{"formula": "amorphous SiO₂ with 4.1 OH/nm²", "case": "reaction O-H* + MoOCl4 → O-MoOCl3* + HCl at a full inhibitor layer of ethanol (bound by EtOH + OH* → C2H5O* + H2O; 3.4 per nm²), less one molecule per cell,, 1.45 nm² slab cell, gas phase at 10 Pa", "xc": "transition-state theory on HSE06-D3(BJ)//r2SCAN+rVV10", "remark": "not checked against measurements; an unconfirmed saddle; one patch of a glass that a learned potential made; the slab has a lower form; with estimated vibrations", "Arrhenius activation energy referenced to the adsorbed state at 400 °C [eV]": 0.87, "log10 of the forward rate constant from the adsorbed state (s⁻¹) at 400 °C": 6.7, "log10(k_−1/s⁻¹) for the reverse step at 400 °C": 10.0, "log10 of the probability of reaction per gas-surface collision at 400 °C": -3.6}